formula & case & functional & remark & result \\
\hline
Mg atom added to borophosphosilicate glass (3 B : 2 P : 14 Si) & lowest-energy site per supercell, averaged over supercells & r2SCAN+rVV10 on r2SCAN geometries & not checked against measurements; the glass is a bond-switching model & (+2/0) level relative to the valence band maximum 2.66 eV \\
the reaction Zr(C2H5)CpCl2* + H* → ZrCpCl2* + C2H6* on Al-terminated D023-ZrAl3(110) & - & r2SCAN+rVV10//rev-vdW-DF2 & the same calculation in rev-vdW-DF2 missed its lab check; a bond is so stretched that an adsorbate may be little more than its pieces; the barrier may be far too high, as the path may not begin at the reactant's lowest pose; the path may not begin at the reactant's pose & activation energy E$_a$ (reference: reactants adsorbed separately) 0.77 eV \\